elementary step SiBr$_3$Cl* + * → SiBr$_2$Cl* + Br* on Mo$_3$Si(110) with Si termination by harmonic transition-state theory on optB88-vdW//rev-vdW-DF2 (remark: the same calculation in rev-vdW-DF2 missed its lab check on barriers; DFT didn't follow the whole path) => log10 of the forward rate constant in s⁻¹ at 200 °C 11.5, log10 of the forward rate constant in s⁻¹ at 300 °C 11.7, log10 of the forward rate constant in s⁻¹ at 400 °C 11.8, log10 of the reverse rate coefficient in s⁻¹ per surface site at 300 °C, for unit coverages of the reacting species -2.2, log10 of the reactive sticking coefficient at 300 °C -0.1
surface reaction SiFN(CH$_3$)$_2$(a) → N(CH$_3$)$_2$(a) + SiF(a) over Si-terminated IrSi(011) (axes b < a < c) by harmonic transition-state theory on optB88-vdW//rev-vdW-DF2 (remark: the same calculation in rev-vdW-DF2 missed its lab check on barriers) => log10 of the forward rate constant in s⁻¹ at 200 °C 5.1, log10 of the forward rate constant in s⁻¹ at 300 °C 6.6, log10 of the forward rate constant in s⁻¹ at 400 °C 7.7, log10 of the reverse rate coefficient in s⁻¹ per surface site at 300 °C, for unit coverages of the reacting species 10.9
reaction Ni(EtCp)2* → Ni(cyclo[C(CHCH3)CHCHCHCH])(EtCp)* + H* on Ni-terminated δ-Ni2Si(100) (axes b < a < c) by harmonic transition-state theory on optB88-vdW//rev-vdW-DF2 (remark: the same calculation in rev-vdW-DF2 missed its lab check on barriers) => log10 of the forward rate constant in s⁻¹ at 200 °C 6.5, log10 of the forward rate constant in s⁻¹ at 300 °C 7.6, log10 of the forward rate constant in s⁻¹ at 400 °C 8.3, log10 of the reverse rate coefficient in s⁻¹ per surface site at 300 °C, for unit coverages of the reacting species -11.0, log10 of the reactive sticking coefficient at 300 °C 0.0
the reaction C2H2* → CHC* + H* on Si-terminated NiSi2(111) by harmonic transition-state theory on RPBE//rev-vdW-DF2 => log10 of the forward rate constant in s⁻¹ at 200 °C -0.8, log10 of the forward rate constant in s⁻¹ at 300 °C 1.7, log10 of the forward rate constant in s⁻¹ at 400 °C 3.5, log10 of the reverse rate coefficient in s⁻¹ per surface site at 300 °C, for unit coverages of the reacting species 7.2, log10 of the reactive sticking coefficient at 300 °C -4.9
the reaction SiClCH3* → SiCH3* + Cl* on Si-terminated TaSi2(10-12) by harmonic transition-state theory on RPBE//rev-vdW-DF2 => log10 of the forward rate constant in s⁻¹ at 200 °C 7.2, log10 of the forward rate constant in s⁻¹ at 300 °C 8.2, log10 of the forward rate constant in s⁻¹ at 400 °C 8.8, log10 of the reverse rate coefficient in s⁻¹ per surface site at 300 °C, for unit coverages of the reacting species 3.9
elementary step cyclo[CCH$_2$CH$_2$CHCCHCH$_2$CH]* → cyclo[CCCH$_2$CH$_2$CCHCH$_2$CH]* + H* on the Ir(111) surface by harmonic transition-state theory on rev-vdW-DF2 (remark: this method missed its lab check on barriers) => log10 of the forward rate constant in s⁻¹ at 200 °C 10.6, log10 of the forward rate constant in s⁻¹ at 300 °C 11.1, log10 of the forward rate constant in s⁻¹ at 400 °C 11.4, log10 of the reverse rate coefficient in s⁻¹ per surface site at 300 °C, for unit coverages of the reacting species 7.5
MoO(OH)Cl$_2$(ad) → MoO(OH)Cl(ad) + Cl(ad) on β-Mo$_2$N(001) (Mo/N-terminated) by harmonic transition-state theory on rev-vdW-DF2 (remark: this method missed its lab check on barriers) => log10 of the forward rate constant in s⁻¹ at 200 °C 7.6, log10 of the forward rate constant in s⁻¹ at 300 °C 8.6, log10 of the forward rate constant in s⁻¹ at 400 °C 9.3, log10 of the reverse rate coefficient in s⁻¹ per surface site at 300 °C, for unit coverages of the reacting species 8.9
elementary step CH$_3$C(CH)NH$_2$* + * → CH$_3$C(CH)NH* + H* on CoSi$_2$(111) with Si termination by harmonic transition-state theory on rev-vdW-DF2 (remark: this method missed its lab check on barriers) => log10 of the forward rate constant in s⁻¹ at 200 °C 5.5, log10 of the forward rate constant in s⁻¹ at 300 °C 6.7, log10 of the forward rate constant in s⁻¹ at 400 °C 7.5, log10 of the reverse rate coefficient in s⁻¹ per surface site at 300 °C, for unit coverages of the reacting species 1.1
reaction Ru(CH2CHCHCH)(PhEt)* → Ru(PhEt)* + CH2CHCHCH* on Ru(10-11), PhEt: ethylbenzene by harmonic transition-state theory on rev-vdW-DF2 (remark: this method missed its lab check on barriers; the saddle has no imaginary mode on a rigid slab; the barrier may be too low, as DFT didn't follow the whole path) => log10 of the forward rate constant in s⁻¹ at 200 °C 10.1, log10 of the forward rate constant in s⁻¹ at 300 °C 10.7, log10 of the forward rate constant in s⁻¹ at 400 °C 11.0, log10 of the reverse rate coefficient in s⁻¹ per surface site at 300 °C, for unit coverages of the reacting species 7.4
splitting of cyclo[CH(SiI$_3$)CHCHCHCH] into cyclo[CH(SiI$_2$)CHCHCHCH] and atomic iodine on silicon-terminated PtSi(011) (all species adsorbed, axes b < a < c) by harmonic transition-state theory on r2SCAN+rVV10//rev-vdW-DF2 (remark: the same calculation in rev-vdW-DF2 missed its lab check on barriers) => log10 of the forward rate constant in s⁻¹ at 200 °C 5.9, log10 of the forward rate constant in s⁻¹ at 300 °C 7.1, log10 of the forward rate constant in s⁻¹ at 400 °C 8.0, log10 of the reverse rate coefficient in s⁻¹ per surface site at 300 °C, for unit coverages of the reacting species -4.7, log10 of the reactive sticking coefficient at 300 °C 0.0
BH(ads) → B(ads) + H(ads) on Rh(111) at 13.9 nm⁻² F precoverage, slab area 1.01 × 10⁻¹⁴ cm² per cell by harmonic transition-state theory on rev-vdW-DF2 (remark: this method missed its lab check on clean surfaces' barriers; an adsorbed state may be short-lived; only an estimate, as no saddle converged) => log10 of the forward rate constant in s⁻¹ at 200 °C -7.4, log10 of the forward rate constant in s⁻¹ at 300 °C -3.9, log10 of the forward rate constant in s⁻¹ at 400 °C -1.4
the reaction SiHF2* → SiF2* + H* on Si-terminated tetragonal WSi2(112) by harmonic transition-state theory on r2SCAN+rVV10//rev-vdW-DF2 (remark: the same calculation in rev-vdW-DF2 missed its lab check on barriers) => log10 of the forward rate constant in s⁻¹ at 200 °C 5.2, log10 of the forward rate constant in s⁻¹ at 300 °C 6.4, log10 of the forward rate constant in s⁻¹ at 400 °C 7.2, log10 of the reverse rate coefficient in s⁻¹ per surface site at 300 °C, for unit coverages of the reacting species 3.3
*CH$_3$CHCH$_2$ → *CH$_2$CHCH$_2$ + *H on the Al/Ni-terminated NiAl(110) facet by harmonic transition-state theory on r2SCAN+rVV10//rev-vdW-DF2 (remark: the same calculation in rev-vdW-DF2 missed its lab check on barriers) => log10 of the forward rate constant in s⁻¹ at 200 °C 3.2, log10 of the forward rate constant in s⁻¹ at 300 °C 4.9, log10 of the forward rate constant in s⁻¹ at 400 °C 6.1, log10 of the reverse rate coefficient in s⁻¹ per surface site at 300 °C, for unit coverages of the reacting species 4.8, log10 of the reactive sticking coefficient at 300 °C -7.6
elementary step SiIN(CH$_3$)$_2$* → N(CH$_3$)$_2$* + SiI* over the Si termination of C49-TiSi$_2$(021) indexed with a < c < b by harmonic transition-state theory on optB88-vdW//rev-vdW-DF2 (remark: the same calculation in rev-vdW-DF2 missed its lab check on barriers) => log10 of the forward rate constant in s⁻¹ at 200 °C 10.2, log10 of the forward rate constant in s⁻¹ at 300 °C 10.7, log10 of the forward rate constant in s⁻¹ at 400 °C 11.1, log10 of the reverse rate coefficient in s⁻¹ per surface site at 300 °C, for unit coverages of the reacting species 7.4
*CH$_3$N → *CH$_2$N + *H on the Al/Co-terminated CoAl(110) facet by harmonic transition-state theory on optB88-vdW//rev-vdW-DF2 (remark: the same calculation in rev-vdW-DF2 missed its lab check on barriers) => log10 of the forward rate constant in s⁻¹ at 200 °C 8.8, log10 of the forward rate constant in s⁻¹ at 300 °C 9.4, log10 of the forward rate constant in s⁻¹ at 400 °C 9.9, log10 of the reverse rate coefficient in s⁻¹ per surface site at 300 °C, for unit coverages of the reacting species 5.4
the reaction NHNH* → NHN* + H* on Mo(321) by harmonic transition-state theory on RPBE//rev-vdW-DF2 => log10 of the forward rate constant in s⁻¹ at 200 °C 2.6, log10 of the forward rate constant in s⁻¹ at 300 °C 4.4, log10 of the forward rate constant in s⁻¹ at 400 °C 5.8, log10 of the reverse rate coefficient in s⁻¹ per surface site at 300 °C, for unit coverages of the reacting species -0.3, log10 of the reactive sticking coefficient at 300 °C 0.0
SiBrCH$_3$* → CH$_3$* + SiBr* on Si-terminated tetragonal MoSi$_2$(112) by harmonic transition-state theory on optB88-vdW//rev-vdW-DF2 (remark: the same calculation in rev-vdW-DF2 missed its lab check on barriers; the surface itself rearranges) => log10 of the forward rate constant in s⁻¹ at 200 °C -1.0, log10 of the forward rate constant in s⁻¹ at 300 °C 1.4, log10 of the forward rate constant in s⁻¹ at 400 °C 3.1, log10 of the reverse rate coefficient in s⁻¹ per surface site at 300 °C, for unit coverages of the reacting species 0.7
Al–F bond scission on Al-terminated Al$_3$Ta(110) (*Al(N(CH$_3$)$_2$)F$_2$ → *Al(N(CH$_3$)$_2$)F + *F) by harmonic transition-state theory on RPBE//rev-vdW-DF2 => log10 of the forward rate constant in s⁻¹ at 200 °C 6.2, log10 of the forward rate constant in s⁻¹ at 300 °C 7.4, log10 of the forward rate constant in s⁻¹ at 400 °C 8.3, log10 of the reverse rate coefficient in s⁻¹ per surface site at 300 °C, for unit coverages of the reacting species 12.9, log10 of the reactive sticking coefficient at 300 °C 0.0
reaction Ti(N(CH3)2)2(NH2)Cl* → Ti(N(CH3)2)2(HCl)(NH)* on N/Ti-terminated TiN(100) by harmonic transition-state theory on r2SCAN+rVV10//rev-vdW-DF2 (remark: the same calculation in rev-vdW-DF2 missed its lab check on barriers) => log10 of the forward rate constant in s⁻¹ at 200 °C -12.1, log10 of the forward rate constant in s⁻¹ at 300 °C -7.3, log10 of the forward rate constant in s⁻¹ at 400 °C -3.8, log₁₀ of the backward rate constant k$_b$ (s⁻¹) at 300 °C 12.9
the reaction CH3CHCH2N(CH3)CH3* → CH3CHCH2* + N(CH3)2* on Al-terminated θ-CuAl2(001) by harmonic transition-state theory on r2SCAN+rVV10//rev-vdW-DF2 (remark: the same calculation in rev-vdW-DF2 missed its lab check on barriers) => log10 of the forward rate constant in s⁻¹ at 200 °C 2.5, log10 of the forward rate constant in s⁻¹ at 300 °C 4.6, log10 of the forward rate constant in s⁻¹ at 400 °C 6.1, log10 of the reverse rate coefficient in s⁻¹ per surface site at 300 °C, for unit coverages of the reacting species -3.0
*SiH$_2$F$_2$ → *SiH$_2$F + *F over W(110) by harmonic transition-state theory on optB88-vdW//rev-vdW-DF2 (remark: the same calculation in rev-vdW-DF2 missed its lab check on barriers; it probably has a faster way to split) => log10 of the forward rate constant in s⁻¹ at 200 °C 8.0, log10 of the forward rate constant in s⁻¹ at 300 °C 8.8, log10 of the forward rate constant in s⁻¹ at 400 °C 9.3, log10 of the reverse rate coefficient in s⁻¹ per surface site at 300 °C, for unit coverages of the reacting species 9.8, log10 of the reactive sticking coefficient at 300 °C 0.0
*SiCl$_3$CH$_3$ → *SiCl$_2$CH$_3$ + *Cl over Cu(111) by harmonic transition-state theory on optB88-vdW//rev-vdW-DF2 (remark: the same calculation in rev-vdW-DF2 missed its lab check on barriers) => log10 of the forward rate constant in s⁻¹ at 200 °C 3.2, log10 of the forward rate constant in s⁻¹ at 300 °C 4.9, log10 of the forward rate constant in s⁻¹ at 400 °C 6.0, log10 of the reverse rate coefficient in s⁻¹ per surface site at 300 °C, for unit coverages of the reacting species 1.0, log10 of the reactive sticking coefficient at 300 °C -6.9
SiN* dissociation to N* and Si* on γ-TiAl(110) with Al termination by harmonic transition-state theory on r2SCAN+rVV10//rev-vdW-DF2 (remark: the same calculation in rev-vdW-DF2 missed its lab check on barriers; the slab's lower magnetic state isn't used) => log10 of the forward rate constant in s⁻¹ at 200 °C 9.4, log10 of the forward rate constant in s⁻¹ at 300 °C 10.0, log10 of the forward rate constant in s⁻¹ at 400 °C 10.4, log10 of the reverse rate coefficient in s⁻¹ per surface site at 300 °C, for unit coverages of the reacting species 8.2
hydrogen transfer from adsorbed CH$_3$CH to the N-terminated ε-TaN(10$\bar{1}$1) surface to form adsorbed CH$_3$C by harmonic transition-state theory on RPBE//rev-vdW-DF2 => log10 of the forward rate constant in s⁻¹ at 200 °C 9.9, log10 of the forward rate constant in s⁻¹ at 300 °C 10.5, log10 of the forward rate constant in s⁻¹ at 400 °C 10.9, log10 of the reverse rate coefficient in s⁻¹ per surface site at 300 °C, for unit coverages of the reacting species 3.1
the reaction CHCHCCC* → CHCHC* + C2* on Ni/Si-terminated NiSi(111) by harmonic transition-state theory on rev-vdW-DF2 (remark: this method missed its lab check on barriers; the surface itself rearranges) => log10 of the forward rate constant in s⁻¹ at 200 °C -4.7, log10 of the forward rate constant in s⁻¹ at 300 °C -1.4, log10 of the forward rate constant in s⁻¹ at 400 °C 0.8, log10 of the reverse rate coefficient in s⁻¹ per surface site at 300 °C, for unit coverages of the reacting species -2.3
the reaction RuCl(CO)* → Ru(CO)* + Cl* on Ru/Si-terminated CsCl-type RuSi(110) by harmonic transition-state theory on optB88-vdW//rev-vdW-DF2 (remark: the same calculation in rev-vdW-DF2 missed its lab check on barriers) => log10 of the forward rate constant in s⁻¹ at 200 °C 3.6, log10 of the forward rate constant in s⁻¹ at 300 °C 5.2, log10 of the forward rate constant in s⁻¹ at 400 °C 6.4, log10 of the reverse rate coefficient in s⁻¹ per surface site at 300 °C, for unit coverages of the reacting species 11.9
RuH$_2$(PF$_3$)$_2$(ads) → RuH$_2$(PF$_3$)(ads) + PF$_3$(ads) on RuAl(100) with Al termination by harmonic transition-state theory on r2SCAN+rVV10//rev-vdW-DF2 (remark: the same calculation in rev-vdW-DF2 missed its lab check on barriers) => log10 of the forward rate constant in s⁻¹ at 200 °C -7.8, log10 of the forward rate constant in s⁻¹ at 300 °C -3.9, log10 of the forward rate constant in s⁻¹ at 400 °C -1.2
the reaction Rh(PF3)3* → Rh(PF3)2* + PF3* on Al/Rh-terminated RhAl(110) by harmonic transition-state theory on rev-vdW-DF2 (remark: this method missed its lab check on barriers) => log10 of the forward rate constant in s⁻¹ at 200 °C 6.3, log10 of the forward rate constant in s⁻¹ at 300 °C 7.4, log10 of the forward rate constant in s⁻¹ at 400 °C 8.1, log10 of the reverse rate coefficient in s⁻¹ per surface site at 300 °C, for unit coverages of the reacting species 0.7
COH* → CO* + H* on the Sc/Si-terminated ScSi(010) surface (lattice constants c < a < b) by harmonic transition-state theory on RPBE//rev-vdW-DF2 (remark: the program warned about an electronic state) => log10 of the forward rate constant in s⁻¹ at 200 °C 9.2, log10 of the forward rate constant in s⁻¹ at 300 °C 9.8, log10 of the forward rate constant in s⁻¹ at 400 °C 10.2, log10 of the reverse rate coefficient in s⁻¹ per surface site at 300 °C, for unit coverages of the reacting species -4.6
*CH$_3$CCH$_2$ → *CH$_2$CCH$_2$ + *H on the Al/Ir-terminated IrAl(110) facet by harmonic transition-state theory on r2SCAN+rVV10//rev-vdW-DF2 (remark: the same calculation in rev-vdW-DF2 missed its lab check on barriers) => log10 of the forward rate constant in s⁻¹ at 200 °C 6.4, log10 of the forward rate constant in s⁻¹ at 300 °C 7.5, log10 of the forward rate constant in s⁻¹ at 400 °C 8.3, log10 of the reverse rate coefficient in s⁻¹ per surface site at 300 °C, for unit coverages of the reacting species 5.9
surface reaction CH$_3$CH* + O* ⟶ CH$_2$CH* + OH* on the Pt(111) slab by harmonic transition-state theory on RPBE//rev-vdW-DF2 => common logarithm of the rate constant of the forward reaction in s⁻¹ per site, at 200 °C and unit coverages 1.8, common logarithm of the rate constant of the forward reaction in s⁻¹ per site, at 300 °C and unit coverages 3.8, common logarithm of the rate constant of the forward reaction in s⁻¹ per site, at 400 °C and unit coverages 5.2, log10 of the reverse rate coefficient in s⁻¹ per surface site at 300 °C, for unit coverages of the reacting species 2.9